Simulation summary

Within PET-OMAD-S (machine-learned potential), cubic In₃GaAs₄ (P4̄3m) (using the In₃GaSb₄ cell parameters) (remark: without LO-TO splitting) is found to have a highest zone-center phonon of 169 cm⁻¹.
Within PET-OMat-S (machine-learned potential), tetragonal Mg₃S₂Se (I4̄m2) is found to have a shear modulus (Hill average) of 17.44 GPa, a Young's modulus (Hill average) of 46.92 GPa, an elastic constant C11 of 79.42 GPa, an elastic constant C12 of 28.36 GPa, an elastic constant C13 of 43.81 GPa and an elastic constant C33 of 63.19 GPa.
Within GGA-PBE, rhombohedral Li₂TaSbO₆ (R3̄) is found to have a formation energy of -2.20 eV per atom.
Within GLLB-SC, a free-standing 2D crystal of WMoSe₄ is found to have a computed smallest direct gap of 2.152 eV.